Computed values

Within r2SCAN+U, LiAlVF6 (lithium aluminum vanadium fluoride) (space group P42nm, tetragonal) (remark: the magnetic order is undecided) is found to have a magnetization M of 0.00 μB per atom.
Within DFT (r2SCAN), VMnNi2As2 (vanadium manganese nickel arsenide) (space group P-4m2, tetragonal) is found to have a magnetization M of 1.00 μB per atom.
Within r2SCAN+rVV10, Fr2CuIr(CN)6 (space group Fm-3m, cubic) is found to have a magnetization M of 0.00 μB per atom.
Within r2SCAN+rVV10, RbYS2 (rubidium yttrium sulfide) (space group P4/nmm, tetragonal) is found to have a magnetization M of 0.00 μB per atom.